Calculated properties

Q: What does MACE-MPA-0+D3(BJ) (machine-learned potential) give for GeSbSe3 [R-3, rhombohedral]?
A: The Voigt–Reuss–Hill shear modulus is 9.77 GPa, the modulus of elasticity (Hill average) is 25.41 GPa, the C11 is 48.79 GPa, the C12 is 17.81 GPa, the C13 is 7.11 GPa and the C33 is 34.94 GPa.

Task: estimate the r2SCAN result for Ba4Sb3AsO14 [C2/m].
Answer: orientationally averaged electronic relative permittivity εr,∞ 4.094 and isotropically averaged refractive index n(λ → ∞) 2.023

Q: What does SCAN give for 2H-S2V [P6_3/mmc, hexagonal]?
A: The density of states within about 0.2 eV of the Fermi energy is 0.147 states/eV per atom, the spin polarisation in the vicinity of the Fermi level is -59.86 % and the max. atomic spin moment ms is 1.019 μB.

Q: What does PBEsol give for wurtzite AsB [P6_3mc, hexagonal] (at 8 GPa)?
A: The calculated energy gap is 0.96 eV.
Measurements on AsB (zincblende, F-43m) at ambient pressure find a band gap of 1.82 eV.

Task: estimate the PBEsol result for BrCl3Li4 [Pm-3m, cubic] ((001)-plane biaxial strain: +2.4%).
Answer: atomic volume 17.8 A^3/atom

Q: What does MS2 give for BCo2GeLa [I4mm, tetragonal]?
A: The density of states within about 0.2 eV of the Fermi energy is 0.516 states/eV per atom.

Q: What does HSE06 give for SrIn5 [P6/mmm]?
A: The density of states within about 0.2 eV of the Fermi energy is 0.481 states/eV per atom.

Task: estimate the r2SCAN result for GaH4InNa2 [Amm2, orthorhombic] (ε_[001] = +1.6%, uniaxial) (remark: doubtful).
Answer: orientationally averaged electronic relative permittivity εr,∞ 6.232 and isotropically averaged refractive index n(λ → ∞) 2.497